Within DFT-LDA, CaC₂ (No. 2) (P1̄ configuration 1 prior to optimization) is found to have an energy relative to the I4/mmm structure of -1.25 meV/atom.
Within DFT (PBE), O3-NaCoO2 (R-3m) (at 5 GPa) (remark: doubtful) is found to have a mean electronic relative permittivity of 7.670 and a long-wavelength refractive index (mean over directions) of 2.769.
La₃AgGeS₇ (No. 173) (biaxially strained by +1% in the (0001) plane) was studied in DFT (PBE), where its mean electron mass equals 1.15 m_e.
Mg₂ZnO₃ (No. 164) was studied in LDA (VWN), where its calculated band gap equals 3.10 eV.